Computed values

optB88-vdW//r2SCAN+rVV10 predicts that the reaction [C7H5O2]* + MoO2Cl2 → Cl* + [C7H5O2]MoO2Cl at a full inhibitor layer of benzoic acid (bound by PhCOOH + OH* → C7H5O2* + H2O; 3.4 per nm²) on amorphous SiO2 with 4.1 OH per nm² (1.45 nm² cell) (remark: not checked against measurements; one patch of a glass that a learned potential made; the slab has a lower form) has a reaction energy (from the separated reactants to the separated products) of 0.91 eV.

rev-vdW-DF2//r2SCAN+rVV10 gives the reaction [C6H6N]* + HfCl4 → Cl* + [C6H6N]HfCl3 at a full inhibitor layer of aniline (bound by aniline + NH2* → C6H6N* + NH3; 3.8 per nm²) on aminated m-HfO$_{2}$(001) slab carrying bridge-bonded NH$_{2}$ (3.8 nm⁻²) and bridge-bonded OH (3.8 nm⁻²) (surface cell area 1.06 nm²) (remark: not checked against measurements; the slab has a lower form) a reaction energy (from the separated reactants to the separated products) of 1.05 eV.

optB88-vdW//r2SCAN+rVV10 gives the reaction [C2H2N3]* + Mo(CO)6 → [C2H2N3]Mo(CO)5* + CO at a full inhibitor layer of 1,2,4-triazole (bound by triazole → C2H2N3* + ½ H2; 5.6 per nm²), less one molecule per cell, on pristine (100) surface of TiN (surface cell area 1.78 nm²) (remark: not checked against measurements) a reaction energy (from the separated reactants to the adsorbed products) of -0.30 eV and a reaction energy (from the separated reactants to the separated products) of -0.08 eV.

rev-vdW-DF2//r2SCAN+rVV10 predicts that the reaction [C6H5N]* + Hf(NMe2)4 → NMe2* + [C6H5N]Hf(NMe2)3 (Hf(NMe2)4 = tetrakis(dimethylamido)hafnium) at a full inhibitor layer of aniline (bound by aniline → C6H6N* + ½ H2; 4.0 per nm²), less one molecule per cell, on (0001)-oriented Ru with a (2×2) superstructure of hcp-bound O (one O per four surface Ru atoms) (surface cell area 1.76 nm²) (remark: not checked against measurements) has a reaction energy (from the separated reactants to the adsorbed products) of 1.27 eV.